{"formula": "H₃Si-OSiF₃ molecule", "xc": "CCSD(T) (PySCF, basis: def2-TZVPD)", "reaction energy with a CF radical [eV]": -1.039}
{"formula": "H₂(H₃SiO)Si-OSiF₃ molecule", "xc": "CCSD(T) (Psi4, basis: def2-TZVPD)", "reaction energy with a CF radical [eV]": -1.030}
{"formula": "(H₃C)₃Si-OCH₃ molecule", "xc": "ωB97M-V (Psi4, def2-TZVPD, basis: def2-QZVPPD)", "reaction energy with a CF radical [eV]": -3.305}
{"formula": "HF2Si-OSiF3", "xc": "MP2 (Psi4, basis: jun-cc-pV(Q+d)Z)", "reaction energy with a CF radical [eV]": -1.249}
{"formula": "H₂(H₃SiO)Si-OSiH₃ molecule", "xc": "CCSD(T) (Psi4, basis: def2-TZVPD)", "reaction energy with a CF radical [eV]": -1.814}
{"formula": "HF₂Si-OSiH₃ molecule", "xc": "CCSD(T) at the basis limit", "reaction energy with a CF radical [eV]": -1.713}
{"formula": "(H3C)3Si-OCF3", "xc": "ωB97M-V (Psi4, def2-TZVPD, basis: def2-QZVPPD)", "reaction energy with a CF radical [eV]": -2.161}